Calculated properties

Mg3CdO4 (Cmmm) was studied in r2SCAN, where its total (electronic + ionic) dielectric constant equals 13.6.
Within PET-OMAD-S (machine-learned potential), GeSi4 (Imma) is found to have a θD from the mean sound velocity of 484.0 K.
W2InGaO8 (Imm2) was studied in LDA (remark: doubtful: a missing or small moment may come from starting with too little spin, or none), where its DOS within ~0.4 eV of EF equals 0.445 states/eV per atom.
SiGe3 (R3m) was studied in r2SCAN, where its softest optical mode frequency at q = 0 (negative if unstable) equals 58.93 cm⁻¹.
Within r²SCAN+D3(BJ), wurtzite BP (P63mc) (+1.5% biaxial strain in the (10-10) plane, other dimensions held) is found to have a strain energy per atom of 7.349 meV per atom and an average in-plane stress (tensile positive) of 6.814 GPa.
Co8N (Fm-3m) (shear strain of +3% between the [001] and [110] directions) was studied in PBEsol, where its DOS within ~0.2 eV of EF equals 1.117 states/eV per atom, its spin polarization P close to the Fermi level equals -54.04 %, its maximum spin magnetic moment on a single atom equals 1.915 Bohr magnetons, its strain energy per atom equals 3.663 meV per atom and its shear stress component equals 3.970 GPa.
Within r2SCAN, Pb2Sn2HgS5 (Cm) (biaxially strained by -0.75% in the (010) plane) (remark: without LO-TO splitting) is found to have a highest Γ-point phonon frequency of 333 cm⁻¹.
Pb2CdI6 (P-31m) was studied in r²SCAN-L, where its theoretical energy band gap equals 2.60 eV.
Within r2SCAN, Lu2Ga (I4/mmm) is found to have a DOS within ~0.2 eV of EF of 0.662 states/eV per atom, a Fermi velocity averaged over the Fermi surface of 3.801 10⁵ m/s, a Drude plasma energy ħω_p averaged over directions of 3.729 eV, a Drude ħω_p (ab-plane component) of 4.251 eV, a ħω_p,c of 2.360 eV and an orientation-averaged ρλ product of 17.63 10⁻¹⁶ Ω m².
Within PET-OMat-S (machine-learned potential), CdB2GeO6 (R-3) is found to have a bulk modulus B0 of 141 GPa.
Within AM05, Pt6AuAs (Fm-3m) is found to have a DOS within ~0.2 eV of EF of 0.983 states/eV per atom.
MnPt5 (Cmmm) was studied in PBEsol (remark: without LO-TO splitting), where its highest Γ-point phonon frequency equals 219 cm⁻¹.